Calculated properties

intermetallic ScAu₆Bi in P4/mmm by SevenNet-l3i5 (machine-learned potential) (remark: doubtful: it relaxed to a cell whose proportions differ from the given one's by over 8%) → elastic constant C44 15.90 GPa, Poisson's ratio (Voigt–Reuss–Hill average) 0.437, longitudinal acoustic velocity (polycrystalline average) 2.741 km s⁻¹, S-wave velocity of the polycrystalline material 0.917 km s⁻¹, Debye temperature (elastic) 115.1 K
NiPd2Co in I4/mmm by PET-OMat-S (machine-learned potential) → elastic constant C44 108.6 GPa, Poisson's ratio (Voigt–Reuss–Hill average) 0.290, longitudinal acoustic velocity (polycrystalline average) 5.021 km s⁻¹, S-wave velocity of the polycrystalline material 2.728 km s⁻¹, Debye temperature (elastic) 383.4 K
intermetallic ScMn₂Al₄ in I4/mmm, on the lattice of ScMn2Ga4 by MACE-MPA-0 (machine-learned potential) → elastic constant C44 49.82 GPa, Poisson's ratio (Voigt–Reuss–Hill average) 0.201, longitudinal acoustic velocity (polycrystalline average) 6.242 km s⁻¹, S-wave velocity of the polycrystalline material 3.821 km s⁻¹, Debye temperature (elastic) 504.7 K
strontium scandium oxide Sr₃Sc₂O₇ in I4/mmm by MACE-MPA-0 (machine-learned potential) → elastic constant C44 27.53 GPa, Poisson's ratio (Voigt–Reuss–Hill average) 0.327, longitudinal acoustic velocity (polycrystalline average) 6.132 km s⁻¹, S-wave velocity of the polycrystalline material 3.107 km s⁻¹, Debye temperature (elastic) 422.0 K
intermetallic SrPd₂ZnAl in I4̄m2 by PET-OMat-S (machine-learned potential) → elastic constant C44 26.33 GPa, Poisson's ratio (Voigt–Reuss–Hill average) 0.381, longitudinal acoustic velocity (polycrystalline average) 3.804 km s⁻¹, S-wave velocity of the polycrystalline material 1.668 km s⁻¹, Debye temperature (elastic) 204.9 K
calcium palladium silver silicide CaPdAgSi₂ in I4̄m2 by PET-OMat-S (machine-learned potential) → elastic constant C44 41.37 GPa, Poisson's ratio (Voigt–Reuss–Hill average) 0.321, longitudinal acoustic velocity (polycrystalline average) 5.049 km s⁻¹, S-wave velocity of the polycrystalline material 2.593 km s⁻¹, Debye temperature (elastic) 327.2 K
magnesium aluminum boride MgAl₂B₆ in P6/mmm by PET-OMAD-S (machine-learned potential) → elastic constant C44 41.34 GPa, Poisson's ratio (Voigt–Reuss–Hill average) 0.204
ordered Cd₀.₇₅Mg₀.₂₅Se₀.₆₂₅Te₀.₃₇₅ in P3m1 by PET-OMAD-S (machine-learned potential) → elastic constant C44 11.78 GPa, Poisson's ratio (Voigt–Reuss–Hill average) 0.362, longitudinal acoustic velocity (polycrystalline average) 3.453 km s⁻¹, S-wave velocity of the polycrystalline material 1.604 km s⁻¹, Debye temperature (elastic) 173.2 K